Calculated properties

compound	symmetry	theory	calculated band gap, with any spin-orbit shift, less the depth of the self-trapped hole's level [eV]
CaWO4	P2/c	derived from HSE06, and from the study of self-trapping (r2SCAN, with the carrier's self-interaction removed), with any spin-orbit correction	2.91
orthorhombic Y2Se3O12	Pbcn, no. 60	derived from HSE06, and from the study of self-trapping (r2SCAN, with the carrier's self-interaction removed), with any spin-orbit correction	3.57
monoclinic Tl2CO3	C2/m, no. 12	derived from HSE06, and from the study of self-trapping (r2SCAN+rVV10, with the carrier's self-interaction removed), with any spin-orbit correction	1.97
t-ZrO2	-	derived from HSE06, and from the study of self-trapping (r2SCAN, with the carrier's self-interaction removed), with any spin-orbit correction	3.86